First-principles data

Pt₂B [P6₃/mmc], Li_Pt, 1/16 substitution
functional: DFT-r2SCAN
density of states within about 0.4 eV of the Fermi level: 0.414 states/eV per atom

Hf₃S₃Se₂Te [P3m1], neutral V_Hf (next to 3 S), calculated in a cell of 36 atoms
functional: rVV10
density of states within about 0.4 eV of the Fermi level: 0.168 states/eV per atom

Ir₃Pt [I4/mmm]
functional: optB88-vdW
density of states within about 0.4 eV of the Fermi level: 1.111 states/eV per atom

Zr₃Ti₂Sb₃ [P6₃/mcm], vanadium-for-Ti substitution, 1/8 substitution
functional: DFT-r2SCAN
density of states within about 0.4 eV of the Fermi level: 0.843 states/eV per atom

Pt6Pd2B [Fm-3m], Zn substituting for Pt, 1 in 24
functional: r²SCAN+D3(BJ)-ATM
density of states within about 0.4 eV of the Fermi level: 1.063 states/eV per atom

Hf2TiRh2NiAl3 [Amm2]
functional: rev-vdW-DF2
density of states within about 0.4 eV of the Fermi level: 0.528 states/eV per atom

211 MAX phase Nb₂AlC, Mg_Al, 1/8 substitution
functional: HISS
density of states within about 0.4 eV of the Fermi level: 0.285 states/eV per atom

SrIn₄Ga₃ [P4/mmm], Li_Ga (5-fold site), 1/12 substitution
functional: HISS
density of states within about 0.4 eV of the Fermi level: 0.260 states/eV per atom

Hf₆VCN₆ [I4/mmm], F_N (site 1 of 3), 8.33% F-doped
functional: DFT-PBEsol
density of states within about 0.4 eV of the Fermi level: 0.395 states/eV per atom

Sc₃Ru₂In₃ [P31m], neutral Sc_In, calculated in a cell of 24 atoms
functional: DFT-HSE06
density of states within about 0.4 eV of the Fermi level: 0.516 states/eV per atom

ZrSnS₂Te₂ [P3m1], Fe_Sn (next to 6 Te), 1/8 substitution
functional: DFT (LDA)
density of states within about 0.4 eV of the Fermi level: 0.380 states/eV per atom
spin polarisation near the Fermi level: -9.59 %
net spin moment of the cell: 2.038 μB
largest spin moment on one atom: 2.200 μB

Zr4GaGe7 [C2], Zn substituting for Ga, 1 in 4
functional: DFT-PBEsol
density of states within about 0.4 eV of the Fermi level: 0.244 states/eV per atom

PdCuF₆ [R-3], Ni_Cu, 1/4 substitution
functional: BEEF-vdW
density of states within about 0.4 eV of the Fermi level: 0.311 states/eV per atom
spin polarisation near the Fermi level: -90.13 %
net spin moment of the cell: 4.997 μB
largest spin moment on one atom: 1.615 μB

ZrNbAlC [P63mc], Ge substituting for Al, 1 in 8
functional: r²SCAN+SOC
density of states within about 0.4 eV of the Fermi level: 0.336 states/eV per atom

Mg₁₄YSn [Amm2], neutral Cᵢ, calculated in a cell of 32 atoms
functional: optB88-vdW
density of states within about 0.4 eV of the Fermi level: 0.421 states/eV per atom

UAsSb [P4/nmm]
functional: DFT-r2SCAN
density of states within about 0.4 eV of the Fermi level: 0.905 states/eV per atom
largest spin moment on one atom: 1.994 μB

HfTa3C3 [R3m], Nb substituting for Ta (site 3 of 3), 1 in 12
functional: BEEF-vdW
density of states within about 0.4 eV of the Fermi level: 0.418 states/eV per atom

La₂RhPt₃Si₄ [P-4m2], Ni_Si (site 3 of 3), 25% Ni-doped
functional: vdW-DF3-opt1
remark: doubtful: the average over energy may be far from the value at the Fermi level itself, and can even change the other way
density of states within about 0.4 eV of the Fermi level: 0.580 states/eV per atom

Ti₄SiN₂ [Cmcm], neutral Ti_Si, calculated in a cell of 42 atoms
functional: HSEsol
density of states within about 0.4 eV of the Fermi level: 0.404 states/eV per atom

V6CoPd [Pm-3]
functional: mBEEF
density of states within about 0.4 eV of the Fermi level: 1.205 states/eV per atom

TiPt₄Se₈Te₂ [P3m1]
functional: DFT-PBEsol
density of states within about 0.4 eV of the Fermi level: 0.354 states/eV per atom
largest spin moment on one atom: 0.000 μB

Ni₇PdPt₈ [C2/m], well-separated dopants
functional: DFT-r2SCAN
density of states within about 0.4 eV of the Fermi level: 0.986 states/eV per atom
spin polarisation near the Fermi level: -52.29 %
net spin moment of the cell: 19.61 μB
largest spin moment on one atom: 1.030 μB
interaction energy of the pair (negative for attraction): -0.009 eV

NbRh [P4/mmm], Re_Nb, 1/16 substitution
functional: DFT-PBEsol
density of states within about 0.4 eV of the Fermi level: 0.798 states/eV per atom

FeNiTi2O6 [R3]
functional: BEEF-vdW
remark: doubtful: the cell isn't fully relaxed
density of states within about 0.4 eV of the Fermi level: 0.553 states/eV per atom
spin polarisation near the Fermi level: -99.88 %
largest spin moment on one atom: 3.677 μB

Sc4P3S [Cmmm]
functional: vdW-DF3-opt2
density of states within about 0.4 eV of the Fermi level: 0.243 states/eV per atom

Pd2AuAgSn4 [P-3m1], neutral Au vacancy, 32-atom cell
functional: DFT-PBEsol
density of states within about 0.4 eV of the Fermi level: 0.430 states/eV per atom

B2 PdCu
functional: DFT-r2SCAN
remark: doubtful: the average over energy may be far from the value at the Fermi level itself, and can even change the other way
density of states within about 0.4 eV of the Fermi level: 1.042 states/eV per atom

Zr3PtNiAuZn3 [P3]
functional: DFT-HSE06
density of states within about 0.4 eV of the Fermi level: 0.477 states/eV per atom

Ti₄RuAlN₂ [P-6m2]
functional: DFT-HSE06
density of states within about 0.4 eV of the Fermi level: 0.413 states/eV per atom

Cs2TaBr2I4 [C2/m]
functional: DFT-r2SCAN
density of states within about 0.4 eV of the Fermi level: 0.720 states/eV per atom

Cu₂PbS₂Se [Cm]
functional: WC
density of states within about 0.4 eV of the Fermi level: 0.598 states/eV per atom

Sc₄TeS₃Se [P-1]
functional: DFT-PBEsol
density of states within about 0.4 eV of the Fermi level: 0.415 states/eV per atom
energy of mixing from Sc4Te4Se and Sc4S4Se in the C2/m structure: 8.304 meV/atom